Crystal  Space group  Case  Functional  Remark  Result
InGa₂Al₃N₆  Cm  -  DFT (PBE)  doubtful  hole mass (harmonic mean over directions) 0.651 m_e
ordered LiTa₀.₅Nb₀.₅O₃  R3̄  (112̄0)-oriented surface, film 5.2 angstroms in thickness  vdW-DF-C09  doubtful: the cells may differ in a second way, such as a distortion that only some of them made, so their differences needn't come from the stated change  theoretical band gap 3.33 eV
Pd₃In  Pm3̄m  (111)-oriented surface, film 4.5 angstroms in thickness  DFT (r2SCAN)  doubtful: it includes the strain energy of another functional's geometry  surface energy 1.25 J/m²
rhombohedral InSe  -  -  r2SCAN+rVV10  -  volume 29.5 Å³ per atom
α-Sn  Fd3̄m  (001)-oriented surface, film thickness: 16.3 Å, termination: H  DFT (PBEsol)  -  distance between the film's outermost nuclei other than H 14.57 Å; shortest distance between two atoms other than H 2.808 Å
ZrTiNbN₃  I4mm  substitutional vanadium on the Ti site, 1-in-5 replacement  DFT (PBEsol)  -  lattice constant a 3.105 Å; lattice constant c 13.15 Å; mean distance from the doped site to its 6 nearest neighbours 2.184 Å; change in volume per atom -0.311 %
ordered Ta₀.₅Nb₀.₅Fe₂Al  R3̄m  -  MACE-MPA-0 (machine-learned potential)  without LO-TO splitting  highest zone-center phonon 326 cm⁻¹
CsRbNi2Cl6  P-6m2  -  rSCAN  doubtful: it includes the strain energy of another functional's geometry  energy of mixing from CsNiCl3 and RbNiCl3 in the P63/mmc structure 2.537 meV/atom
InAl₅As₆  P3̄m1  P(As) (site 2 of 3), 1-in-18 replacement  DFT (PBE)  -  density of states within about 0.4 eV of the Fermi level 0.297 states/eV per atom
YScInN₃  P2₁/m  O(N) (next to 3 In, 1 Sc and 2 Y), 1-in-12 replacement  DFT-LDA  -  theoretical widest gap near the Fermi level 0.991 eV; theoretical gap between filled and empty levels 0.000 eV
ordered Si₀.₃₇₅Ge₀.₆₂₅  P4̄3m  -  DFT (PBE)  -  volume 22.5 Å³ per atom
ordered Ge₀.₁Si₀.₉  R3m  -  PET-MAD-S 1.6 (machine-learned potential)  -  shear modulus (Hill average) 54.53 GPa; Young's modulus (Hill average) 134.9 GPa; elastic constant C11 166.2 GPa; elastic constant C12 50.35 GPa; elastic constant C13 40.30 GPa; elastic constant C33 175.5 GPa
AlInGa10Te10Se2  -  sheet  DFT (PBEsol)  doubtful  ionization energy 5.27 eV
3R-MoS₂  -  isolated sheet, 3L  DFT-LDA  -  electron effective mass 0.73 electron masses
HfPtSe4  P-3m1  neutral Hf-on-Pt antisite, 24-atom cell, from the pure elements  SevenNet-l3i5 (machine-learned potential)  doubtful: it includes the strain energy of another functional's geometry  formation energy -2.02 eV
Co₂PtNiSi₄  Pm  -  GFN1-xTB (tight binding)  doubtful: it relaxed to a cell whose proportions differ from the given one's by over 8%  volume 13.6 Å³ per atom
In₃As₂Sb  I4̄m2  Ge(Sb), 1-in-5 replacement  DFT (PBE)  doubtful  net spin moment of the cell 0.492 μB; largest spin moment on one atom 0.063 μB
HfSi  -  (100) slab, t ≈ 10 Å, outermost Hf atoms replaced with Pt  DFT (r2SCAN)  -  density of states within about 0.2 eV of the Fermi level 0.423 states/eV per atom
Cd2HF3  Pn-3m  -  DFT (r2SCAN)  -  hole mass (harmonic mean over directions) 0.842 m_e; highest zone-centre vibration of the computed cell 739.5 cm⁻¹
TiAs₂  Pnnm  (010)-oriented surface, film 3.3 angstroms in thickness  DFT (PBEsol)  -  mean distance to the nearest neighbour 2.445 Å; distance between the film's outermost nuclei 2.484 Å; shortest distance between two atoms 2.337 Å
FeCo8Se8  Fm-3m  -  PET-OMat-S (machine-learned potential)  -  volume 16.2 Å³ per atom
ordered W₀.₇₅Mo₀.₂₅  Immm  -  DFT (r2SCAN)  -  density of states within about 0.2 eV of the Fermi level 0.438 states/eV per atom; mean Fermi velocity 7.983 10⁵ m/s
Ag2Cu3Al5  C2/m  (010) surface, 4.1 Å film  revPBE+D3(BJ)  doubtful: it includes the strain energy of another functional's geometry  surface energy 1.78 J/m²
Cu3Au-type PdCu₃  -  Zn(Pd), 1-in-8 replacement  WC  -  density of states within about 0.4 eV of the Fermi level 0.326 states/eV per atom